Simulation summary

The reaction [C2H3O2]* + Mo(MeCp)(CO)2(NO) → [C2H3O2]Mo(MeCp)(CO)(NO)* + CO (Mo(MeCp)(CO)2(NO) = dicarbonyl(methylcyclopentadienyl)(nitrosyl)molybdenum) at a full inhibitor layer of acetic acid (bound by AcOH + OH* → C2H3O2* + H2O; 3.4 per nm²) on non-crystalline SiO2 with 4.1 surface OH groups per square nanometer (1.45 nm² cell) was studied in r²SCAN+rVV10 (remark: not checked against measurements; one patch of a glass that a learned potential made; the slab has a lower form), where its adsorbed-product state energy with respect to the isolated reactants equals 0.71 eV and its reaction energy from the separated reactants to the separated products equals 0.91 eV.
Within r²SCAN+rVV10, the reaction Ru(acac)3 → Ru(acac)2* + acac* (Ru(acac)3 = tris(acetylacetonato)ruthenium) at a full inhibitor layer of aniline (bound by aniline → C6H6N* + ½ H2; 1.9 per nm²) on bare Ru(0001) (1.57 nm² cell) (remark: not checked against measurements) is found to have an adsorbed-product state energy with respect to the isolated reactants of -0.34 eV.
The reaction Ru(EtCp)2 → Ru(EtCp)* + EtCp* (Ru(EtCp)2 = bis(ethylcyclopentadienyl)ruthenium) on bare amorphous HfO2 (1.19 nm² cell) was studied in optB88-vdW//r²SCAN+rVV10 (remark: not checked against measurements; one patch of a glass that a learned potential made), where its reaction energy with the products still adsorbed and the surface annealed, referenced to the separated reactants equals -0.84 eV.
Within optB88-vdW//r²SCAN+rVV10, the reaction SiMe2(nOct)(NMe2) → C12H28NSi* + H* (by C-H scission, with the H going to the surface's N; SiMe2(nOct)(NMe2) = (dimethylamino)dimethyl(octyl)silane) on bare TiN(100) surface (1.78 nm² cell) (remark: not checked against measurements) is found to have an adsorbed-product state energy with respect to the isolated reactants of -0.74 eV.